With rev-vdW-DF2//r2SCAN+rVV10, we obtain for initially bare α-Al2O3(0001), after replacing 5.1 O per nm² by S (1.37 nm² surface cell) (remark: a rebuilt layer, which a real surface needn't reach) a shift of the vacuum level from the unmodified surface, relative to the potential deep in the slab of 2.09 eV.
With RPBE//r2SCAN+rVV10, we obtain for the β-Si3N4(10-10) surface with NH2 and NH densities of 4.5 and 4.5 per nm², after 4.5 HF per nm² were adsorbed (1.32 nm² surface cell) a shift of the vacuum level from the unmodified surface, relative to the potential deep in the slab of 0.27 eV.
With rev-vdW-DF2//r2SCAN+rVV10, we obtain for fluorinated anatase TiO2(101), with 5.2 terminal F and 5.2 bridging F per nm², after adsorbing 6.9 HF per nm² (1.16 nm² surface cell) (remark: a rebuilt layer, which a real surface needn't reach) a shift of the vacuum level from the unmodified surface, relative to the potential deep in the slab of -0.30 eV.
Calculations on α-quartz SiO2(10-10) with 7.6 vicinal silanols per nm², after adsorbing 0.8 HCl per nm² (1.31 nm² cell) with HSE06//r2SCAN+rVV10 yield a shift of the vacuum level from the unmodified surface, relative to the potential deep in the slab of 0.15 eV.
Calculations on tetragonal SrTiO3(001) (SrO termination), clean at the outset, carrying 7.4 adsorbed HCl per nm² (1.21 nm² surface cell) with HSE06//r2SCAN+rVV10 (remark: a rebuilt layer, which a real surface needn't reach) yield a shift of the vacuum level from the unmodified surface, relative to the potential deep in the slab of 2.96 eV.
With rev-vdW-DF2//r2SCAN+rVV10, we obtain for the previously adsorbate-free (110) face of GaAs loaded with 8.9 HCl per square nanometer (1.35 nm² surface cell) (remark: a rebuilt layer, which a real surface needn't reach; r2SCAN+rVV10 missed its lab check on level shifts) a shift of the vacuum level from the unmodified surface, relative to the potential deep in the slab of 0.39 eV.
Calculations on initially unpassivated silicon (111), 2×2 adatom model with rest atoms, after adsorbing 2.6 iodine atoms per nm² (1.53 nm² surface cell) with RPBE//r2SCAN+rVV10 (remark: a rebuilt layer, which a real surface needn't reach; r2SCAN+rVV10 missed its lab check on level shifts) yield a shift of the vacuum level from the unmodified surface, relative to the potential deep in the slab of 0.17 eV.
Calculations on 4H-SiC(0001):H (one H per top Si atom) following adsorption of 12.2 H per square nanometre (0.98 nm² surface cell) with RPBE//r2SCAN+rVV10 (remark: a rebuilt layer, which a real surface needn't reach; on the hexagonally stacked one of this polytype's two terraces; r2SCAN+rVV10 missed its lab check on level shifts) yield a shift of the vacuum level from the unmodified surface, relative to the potential deep in the slab of -0.54 eV.
With RPBE//r2SCAN+rVV10, we obtain for GaN(10-10) with NH2 singly capping each uppermost Ga and H singly capping each uppermost N, 1.0 NH2 per nm² of which are substituted by Cl (0.99 nm² surface cell) a shift of the vacuum level from the unmodified surface, relative to the potential deep in the slab of 0.41 eV.